First-principles data

single rhodium solute atom on a substitutional site 5.2 Å below the (111) surface of molybdenum; rev-vdW-DF2 (remark: this method missed its lab check on pure metals); substitution energy of Rh for Mo relative to bulk Rh and bulk Mo 0.62 eV
substitutional In on the W site in amorphous W64B20N16, mean value over the sites sampled; RPBE on r2SCAN geometries (remark: not checked against measurements; a learned potential made the glass); E_sub with μ_In and μ_W set to the bulk elements 2.48 eV